DFT results

* Ti2Rh2BiAs in P-4m2: optB86b-vdW calculated Eg 0.73 eV